chalcopyrite AgInS2
functional: DFT-PBEsol
formation energy per atom: -0.44 eV atom⁻¹

Li2Pb2PSb [R3m]
functional: DFT (LDA)
formation energy per atom: -0.17 eV atom⁻¹

orthorhombic Zr2AgIn [Pmmm, no. 47]
functional: DFT-HSE06
formation energy per atom: -0.19 eV atom⁻¹

monoclinic Si2Ge3 [C2/m, no. 12]
functional: DFT-PBEsol
formation energy per atom: 0.01 eV atom⁻¹

tetragonal AuCuAl2Te4 [I-42m, no. 121]
functional: r²SCAN+SOC
formation energy per atom: -0.36 eV atom⁻¹

tetragonal FeCd3Se4 [P-42m, no. 111]
functional: DFT-r2SCAN
formation energy per atom: -0.63 eV atom⁻¹

Ba3Lu4O9 [R-3]
functional: DFT-PBEsol
formation energy per atom: -3.27 eV atom⁻¹

tetragonal KNaMg2Bi2 [P4mm, no. 99]
functional: AM05
formation energy per atom: -0.41 eV atom⁻¹

rhombohedral Pb7S2SeTe4 [R3m, no. 160]
functional: rev-vdW-DF2
remark: doubtful: it includes the strain energy of another functional's geometry
formation energy per atom: -0.49 eV atom⁻¹

InGa3N4 [R3m]
functional: PBEsol+D3(BJ)
remark: doubtful: it includes the strain energy of another functional's geometry
formation energy per atom: -0.47 eV atom⁻¹

NiWF6 [R-3]
functional: DFT-r2SCAN
formation energy per atom: -2.47 eV atom⁻¹

CaSc2Se4 [I422]
functional: DFT-PBEsol
formation energy per atom: -1.52 eV atom⁻¹

hexagonal Ni3Au2Bi [P-6m2, no. 187]
functional: DFT-r2SCAN
formation energy per atom: 0.13 eV atom⁻¹

Fr6S2IBr [P-6m2]
functional: DFT-PBEsol
formation energy per atom: -1.17 eV atom⁻¹

cubic LiAu2Sn [Fm-3m, no. 225]
functional: vdW-DF-cx
formation energy per atom: -0.36 eV atom⁻¹

tetragonal Ti3NbPdPt [I4/mmm, no. 139]
functional: TPSS
remark: doubtful: it includes the strain energy of another functional's geometry
formation energy per atom: -0.50 eV atom⁻¹

tetragonal HfZr3Ga4Sb4 [I4mm, no. 107]
functional: OFR2
formation energy per atom: -0.47 eV atom⁻¹

monoclinic CdHgTeSe [Cm, no. 8]
functional: DFT-HSE06
formation energy per atom: -0.49 eV atom⁻¹

rhombohedral InGa4PAs4 [R3m, no. 160]
functional: DFT-HSE06
formation energy per atom: -0.42 eV atom⁻¹

rhombohedral Ti2NbMo3N6 [R3, no. 146]
functional: DFT-HSE06
remark: doubtful: it includes the strain energy of another functional's geometry
formation energy per atom: -0.93 eV atom⁻¹

trigonal In3PAsSb [P3m1, no. 156]
functional: WC
remark: doubtful: it includes the strain energy of another functional's geometry
formation energy per atom: -0.12 eV atom⁻¹

tetragonal TiSiO4 [I-4m2, no. 119]
functional: DFT-r2SCAN
formation energy per atom: -3.13 eV atom⁻¹

Mo2Ru3Al [Cmmm]
functional: DFT-HSE06
formation energy per atom: -0.22 eV atom⁻¹

AlBN2 [P-4m2]
functional: DFT (LDA)
remark: doubtful: it includes the strain energy of another functional's geometry
formation energy per atom: -1.32 eV atom⁻¹